DFT results

Rb2UO2Cl4·2H2O [P-1] was studied in r²SCAN, where its largest ω$_{LO}$ among the polar modes equals 3755 cm^-1. Sr$_{3}$Bi$_{2}$Te$_{2}$S$_{4}$ [R$\bar{3}$m, No. 166] was studied in r2SCAN and r2SCAN+rVV10, where its largest ω$_{LO}$ among the polar modes equals 287 cm^-1. Within r²SCAN, CuCoGeS$_{4}$ [Imma, No. 74] is found to have a largest ω$_{LO}$ among the polar modes of 417 cm^-1. Ba$_{4}$Mn$_{2}$O$_{7}$ [Cmce, No. 64] was studied in r2SCAN+U and HSE06, where its largest ω$_{LO}$ among the polar modes equals 631 cm^-1. Within r2SCAN+U, SrNiTeO$_{6}$ [P312, No. 149] is found to have a largest ω$_{LO}$ among the polar modes of 718 cm^-1. GaTiF6 [P-1] was studied in r2SCAN+U and HSE06, where its largest ω$_{LO}$ among the polar modes equals 691 cm^-1. Ba$_{4}$AlSbO$_{8}$ [Cmmm, No. 65] was studied in r²SCAN, where its largest ω$_{LO}$ among the polar modes equals 640 cm^-1. titanite-type CaSi$_{2}$O$_{5}$ was studied in r²SCAN, where its largest ω$_{LO}$ among the polar modes equals 1053 cm^-1. Within r²SCAN, BaZnGaF$_{7}$ [P2$_{1}$/c, No. 14] is found to have a largest ω$_{LO}$ among the polar modes of 571 cm^-1. Within r²SCAN, zinc oxide [P3m1, No. 156] is found to have a largest ω$_{LO}$ among the polar modes of 562 cm^-1. Experimentally, ZnO (wurtzite, P63mc) has a zone-centre LO phonon of 583 cm⁻¹ (E1, bulk, Raman). Within r²SCAN, K$_{3}$AlO$_{3}$ [C2/m, No. 12] is found to have a largest ω$_{LO}$ among the polar modes of 810 cm^-1. Within r2SCAN+U and HSE06, NiTi(PO$_{4}$)$_{2}$ [R3, No. 146] is found to have a largest ω$_{LO}$ among the polar modes of 1304 cm^-1. Within r²SCAN, BaLaInO4 [P21/c] is found to have a largest ω$_{LO}$ among the polar modes of 647 cm^-1. Within r²SCAN, sodium orthoniobate [C2/m, No. 12] is found to have a largest ω$_{LO}$ among the polar modes of 775 cm^-1. Sc$_{2}$TeS$_{2}$ [Immm, No. 71] was studied in r2SCAN and r2SCAN+rVV10, where its largest ω$_{LO}$ among the polar modes equals 416 cm^-1. Within r2SCAN and r2SCAN+rVV10, cesium tetrathiotungstate [Pnma, No. 62] is found to have a largest ω$_{LO}$ among the polar modes of 494 cm^-1. Ca$_{2}$ZrTiO$_{6}$ [P2$_{1}$/c, No. 14] was studied in r²SCAN, where its largest ω$_{LO}$ among the polar modes equals 746 cm^-1. Within r²SCAN, CuInHfSeS$_{2}$ [Cmcm, No. 63] is found to have a largest ω$_{LO}$ among the polar modes of 304 cm^-1. Within r²SCAN, LaZn$_{3}$As$_{3}$ [Pnma, No. 62] is found to have a largest ω$_{LO}$ among the polar modes of 242 cm^-1. MgBeSn$_{2}$As$_{4}$ [I$\bar{4}$, No. 82] was studied in r2SCAN and r2SCAN+rVV10, where its largest ω$_{LO}$ among the polar modes equals 494 cm^-1. Within r²SCAN, Nd$_{5}$As$_{2}$O$_{10}$Cl [C2/m, No. 12] is found to have a largest ω$_{LO}$ among the polar modes of 767 cm^-1. BaMn$_{2}$O$_{3}$ [Immm, No. 71] was studied in r2SCAN+U and HSE06, where its largest ω$_{LO}$ among the polar modes equals 581 cm^-1. Ca2RhSbO6 [P21/c] was studied in r²SCAN, where its largest ω$_{LO}$ among the polar modes equals 701 cm^-1. Within r²SCAN, BaLa$_{2}$O$_{4}$ [Pnma, No. 62] is found to have a largest ω$_{LO}$ among the polar modes of 549 cm^-1. Within r2SCAN and r2SCAN+rVV10, potassium thioarsenite [P2$_{1}$3, No. 198] is found to have a largest ω$_{LO}$ among the polar modes of 367 cm^-1. Mg2Cd3TeS4 [I-4m2] was studied in r2SCAN and r2SCAN+rVV10, where its largest ω$_{LO}$ among the polar modes equals 377 cm^-1. Sr3Ga3TaSi2O14 [P321] was studied in r²SCAN, where its largest ω$_{LO}$ among the polar modes equals 1034 cm^-1. Within r²SCAN, BeCN$_{2}$ [I$\bar{4}$m2, No. 119] is found to have a largest ω$_{LO}$ among the polar modes of 2307 cm^-1. Ba2CuF6 [Cmce] was studied in r2SCAN and HSE06, where its largest ω$_{LO}$ among the polar modes equals 555 cm^-1. Within r2SCAN and r2SCAN+rVV10, AgAuAl$_{2}$Te$_{4}$ [I$\bar{4}$, No. 82] is found to have a largest ω$_{LO}$ among the polar modes of 328 cm^-1. Within r2SCAN and r2SCAN+rVV10, Sr$_{2}$CaAl$_{2}$As$_{4}$ [C2/m, No. 12] is found to have a largest ω$_{LO}$ among the polar modes of 395 cm^-1. CuMgF6 [R-3] was studied in r2SCAN and HSE06, where its largest ω$_{LO}$ among the polar modes equals 643 cm^-1.